Calculated properties

N2Sc3Sn2Ti (P3m1), -0.8% biaxial strain in the (0001) plane by DFT (PBEsol) => cell volume per atom 16 Å³/atom